We ran GGA-PBEsol on a neutral cadmium monovacancy (site 2 of 5) in ordered CdS0.6Se0.4 (space group R3m) (calculated in a cell of 30 atoms) and found that its mean outward NN displacement Δr around the defect is -0.103 Å and its maximum host-atom displacement is 0.309 Å.
We ran GGA-PBE on a neutral Na-on-K antisite in KNaLi2Se2 (space group P4mm) (24-atom cell) and found that its mean outward NN displacement Δr around the defect is -0.044 Å and its maximum host-atom displacement is 0.080 Å.
We ran GGA-PBEsol on a neutral Si-on-Ti antisite in TiNiSi4 (space group R-3m) (24-atom cell) and found that its mean outward NN displacement Δr around the defect is -0.014 Å and its maximum host-atom displacement is 0.053 Å.
We ran GGA-PBEsol on a neutral tin monovacancy (site 1 of 3) in ordered Sn0.3125Ge0.6875 (space group Pmm2) (calculated in a cell of 32 atoms) and found that its mean outward NN displacement Δr around the defect is -0.496 Å and its maximum host-atom displacement is 0.589 Å.
We ran GGA-PBEsol on a neutral boron monovacancy in AlBN2 (space group P3m1) ((0001)-oriented, in-plane biaxial strain of -1%, supercell size 36 atoms) and found that its mean outward NN displacement Δr around the defect is 0.284 Å and its maximum host-atom displacement is 0.378 Å.
When a neutral zirconium monovacancy in ordered Hf0.6Zr0.4N (space group R-3m) (calculated in a cell of 30 atoms) is calculated with GGA-PBEsol, the mean outward NN displacement Δr around the defect is 0.069 Å and the maximum host-atom displacement is 0.083 Å.
When a neutral silicon monovacancy (site 2 of 3) in Si5C3Ge2 (space group C2) (calculated in a cell of 30 atoms) is calculated with GGA-PBEsol, the mean outward NN displacement Δr around the defect is 0.618 Å and the maximum host-atom displacement is 1.011 Å.
When a neutral gallium monovacancy in copper indium gallium oxide Cu2InGaO4 (space group C2/m) (calculated in a cell of 32 atoms) is calculated with r²SCAN, the mean outward NN displacement Δr around the defect is 0.344 Å and the maximum host-atom displacement is 0.391 Å.
We ran GGA-PBE on a neutral phosphorus-on-lithium antisite defect in lithium copper phosphide LiCu2P2 (space group I4/mmm) (calculated in a cell of 25 atoms) and found that its mean outward NN displacement Δr around the defect is 0.027 Å and its maximum host-atom displacement is 0.401 Å.
When a neutral mercury-on-zinc antisite defect (site 1 of 4) in ordered Hg0.2Zn0.8Te (space group Cm) (calculated in a cell of 30 atoms) is calculated with GGA-PBE, the mean outward NN displacement Δr around the defect is 0.148 Å and the maximum host-atom displacement is 0.159 Å.
We ran GGA-PBE on a neutral Nb vacancy in Ta2NbN3 (space group P-6) (36-atom cell) and found that its mean outward NN displacement Δr around the defect is 0.060 Å and its maximum host-atom displacement is 0.095 Å.
We ran GGA-PBE on a neutral oxygen monovacancy (2-fold site) in cesium scandium vanadium oxide Cs3ScV2O8 (space group P-3m1) (calculated in a cell of 28 atoms) and found that its mean outward NN displacement Δr around the defect is 0.220 Å and its maximum host-atom displacement is 0.220 Å.
When a neutral aluminum monovacancy in scandium gallium aluminum oxide Sc2GaAlO6 (space group R3) (calculated in a cell of 40 atoms) is calculated with r²SCAN, the mean outward NN displacement Δr around the defect is 0.225 Å and the maximum host-atom displacement is 0.340 Å.
When a neutral aluminum-on-rhenium antisite defect in intermetallic Re2Al (space group I4/mmm) (calculated in a cell of 27 atoms) is calculated with GGA-PBEsol, the mean outward NN displacement Δr around the defect is 0.014 Å and the maximum host-atom displacement is 0.112 Å.
When a neutral aluminum monovacancy in ordered Al0.25Ga0.75Sb (space group P-43m) (calculated in a cell of 32 atoms) is calculated with GGA-PBE, the mean outward NN displacement Δr around the defect is -0.357 Å and the maximum host-atom displacement is 0.357 Å.
When a neutral cadmium-on-zinc antisite defect (site 2 of 3) in ordered Cd0.5Zn0.5O (space group P3m1) (calculated in a cell of 36 atoms) is calculated with GGA-PBEsol, the mean outward NN displacement Δr around the defect is 0.186 Å and the maximum host-atom displacement is 0.224 Å.
When a neutral lead monovacancy (site 1 of 2) in KNaLi6Pb2O8 (space group P1) (calculated in a cell of 36 atoms) is calculated with r²SCAN, the mean outward NN displacement Δr around the defect is 0.189 Å and the maximum host-atom displacement is 0.289 Å.
When a neutral carbon monovacancy (site 1 of 2) in Ge3C (space group P3m1) (calculated in a cell of 32 atoms) is calculated with GGA-PBEsol, the mean outward NN displacement Δr around the defect is -0.167 Å and the maximum host-atom displacement is 0.559 Å.
We ran GGA-PBEsol on a neutral aluminum monovacancy (site 3 of 3) in zinc indium aluminum oxide Zn2InAl3O8 (space group P1) (calculated in a cell of 28 atoms) and found that its mean outward NN displacement Δr around the defect is 0.147 Å and its maximum host-atom displacement is 0.324 Å.
We ran DFT-LDA on a neutral Sc vacancy in ScZr2C3 (space group I4/mmm) (30-atom cell) and found that its mean outward NN displacement Δr around the defect is 0.129 Å and its maximum host-atom displacement is 0.141 Å.
When a neutral Y vacancy in YGaAl2N4 (space group P-42m) (32-atom cell) is calculated with GGA-PBEsol, the mean outward NN displacement Δr around the defect is 0.003 Å and the maximum host-atom displacement is 0.061 Å.
We ran DFT-LDA on a neutral cobalt monovacancy in CoAl2O4 spinel (calculated in a cell of 28 atoms) and found that its mean outward NN displacement Δr around the defect is 0.057 Å and its maximum host-atom displacement is 0.075 Å.
We ran GGA-PBE on a neutral magnesium monovacancy in intermetallic MgRuSn4 (space group I4/mcm) (calculated in a cell of 24 atoms) and found that its mean outward NN displacement Δr around the defect is -0.070 Å and its maximum host-atom displacement is 0.114 Å.
When a neutral aluminum monovacancy in intermetallic CoNiAl (space group P3m1) (calculated in a cell of 27 atoms) is calculated with GGA-PBEsol, the mean outward NN displacement Δr around the defect is -0.027 Å and the maximum host-atom displacement is 0.071 Å.